{"formula": "bare C54-TiSi2(001)", "case": "surface Ti atom (bonded to H and 8 Si; level with the adsorbate-free surface's top heavy atom) beside intact adsorbed AlEt3, coverage 0.64 per nm²", "xc": "PBEsol ΔSCF on r2SCAN+rVV10 geometries", "remark": "its lab check passed, but had no case like this; the thin slab distorts; the surface is metastable, as it has a lower form; its calibration, in a metal, may not carry over", "core-level Ti 2p3/2 binding energy (from the Fermi level, calibrated to one measured line) [eV]": 453.82}
{"formula": "bare (100) face of TiN", "case": "surface Ti atom (bonded to 5 N, and to Co of the adsorbate; 0.1 Å below the adsorbate-free surface's top heavy atom) beside intact adsorbed CoCp(CO)2, 0.86 nm⁻² coverage", "xc": "RPBE ΔSCF on r2SCAN+rVV10 geometries", "remark": "its lab check passed, but had no case like this; partly dissociated, with a bond stretched by over 18%; its calibration, in a metal, may not carry over", "core-level Ti 2p3/2 binding energy (from the Fermi level, calibrated to one measured line) [eV]": 454.90}
{"formula": "monoclinic HfO2(010) between TiN(001) electrodes with 3.7 more O per nm²", "case": "Ti atom (bonded to 5 N at 2.00 to 2.12 Å and 1 O at 2.18 Å; bonded to the added O; 2.1 Å into the electrode from the electrode's outer plane) at O on N's site (4.2 Å into the electrode from the electrode's outer plane) in a stack", "xc": "PBEsol ΔSCF on r2SCAN geometries", "remark": "atoms' shifts narrowly missed their lab check; one small model of the interface", "core-level Ti 2p3/2 binding energy (from the Fermi level, calibrated to one measured line) [eV]": 455.53, "core-level Ti 2p binding-energy shift (relative to the mean line inside the electrode without the defect) [eV]": 0.10, "initial-state part of the Ti 2p shift (relative to the mean line inside the electrode without the defect) [eV]": 0.19, "final-state (screening) part of the Ti 2p shift (relative to the mean line inside the electrode without the defect) [eV]": -0.09}
{"formula": "bare (110)-oriented surface of rutile-structured TiO₂", "case": "surface Ti atom (bonded to 5 O, and to N of the adsorbate; 1.0 Å below the adsorbate-free surface's top heavy atom) beside the adsorbed product of the step Hf(NMe2)4 → Hf(NMe2)3* + NMe2*, 0.87 nm⁻² coverage", "xc": "PBEsol ΔSCF on r2SCAN+rVV10 geometries", "remark": "its lab check passed, but had no case like this; its calibration, in a metal, may not carry over; the product may have lower forms; less sure, as electrons probably drifted into a level that the hole pulls down; less sure for a transition metal in a compound", "core-level Ti 2p3/2 binding energy (from the vacuum level of the adsorbate-free surface, calibrated to one measured line) [eV]": 463.00}